At the rev-vdW-DF2 level, CH3C(CH2)CH3 on Ru(10-11) shows a shortest C–Ru bond length between adsorbate and surface of 2.15 Å, a C–H bond length in the adsorbate of 1.15 Å and a max. C-C bond length (adsorbate) of 1.51 Å.